When c-boron nitride ([111] axis strained uniaxially by +2.4%) is calculated with r2SCAN meta-GGA, the a is 3.639 Å, the ρ is 3.424 g/cm3, the average distance from each atom to its closest neighbor is 1.566 Å, the shortest N–X distance (X in the first shell) is 1.566 Å, the maximum first-shell bond length around nitrogen is 1.604 Å and the average strain perpendicular to the loading direction is -0.164 %. As measured, unstrained BN (zincblende, F-43m) has a = 3.615 Å (298 K) and a density of 3.49 g/cm³ (ceramic, sintered compact). When Cs2K3NaH4Br2 (Amm2, no. 38) is calculated with HSE06 hybrid DFT (remark: doubtful: it includes the strain energy of another functional's geometry), the heat of formation is -0.8 eV per atom. When palladium nickel indium antimonide (PdNi2InSb) (P3m1, no. 156) (external pressure of 7.5 GPa) is calculated with HSE06 hybrid DFT, the DOS within ~0.2 eV of EF is 0.359 states/eV per atom. We ran AFQMC on potassium copper sulfide (KCuS) (Cmcm, no. 63) and found that its cohesive energy Ec is 3.371 eV per atom. We ran DFT (PBEsol) on intermetallic Ta2Co3Cu (R-3m, no. 166) (+4.5% shear deformation between [0001] and [1-100]) and found that its calculated bandgap is 0.0 eV. When Cu3Au-type ZnPt3 is calculated with TM (remark: doubtful), the DOS within ~0.2 eV of EF is 0.887 states/eV per atom and the mean carrier speed at the Fermi energy is 4.116 10⁵ m/s. We ran HSE06 hybrid DFT on intermetallic Cu7Co (Fm-3m, no. 225) (remark: not the ground state; without LO-TO splitting) and found that its maximum zone-center phonon frequency (no LO-TO splitting) is 247 1/cm. We ran r2SCAN+SOC on intermetallic HfTiCu (P4/nmm, no. 129) and found that its heat of formation is -0.1 eV per atom. We ran r2SCAN+rVV10 on WSSe (C2/m, no. 12) and found that its lowest zone-center optical phonon frequency (negative if imaginary) is -201.7 1/cm. When barium magnesium oxide (BaMgO2) (P4/nmm, no. 129) is calculated with MS2, the calculated min. direct gap is 3.125 eV. When hafnium vanadium carbide (Hf3VC4) (I4/mmm, no. 139) (lattice fixed to that of Hf3TaC4) is calculated with HSE06 hybrid DFT, the calculated bandgap is 0.0 eV. When In2AlP2As (Cm) is calculated with DFT (PBEsol), the electron effective mass m* is 0.07 m_e. We ran WC on BaNiZnF6 (P312) and found that its heat of formation is -2.7 eV per atom. We ran PBEsol+D3 on C3BrN (P21/m, no. 11) (external pressure of 3 GPa) and found that its average volume per atom is 15 Å³/atom. We ran HSE06 hybrid DFT on B6P2AsSb3 (P3m1, no. 156) and found that its calculated bandgap is 0.7 eV. When rubidium gold copper sulfide (Rb2AuCuS2) (C2/m, no. 12) is calculated with PET-OMAD-S (machine-learned potential), the average volume per atom is 31 Å³/atom.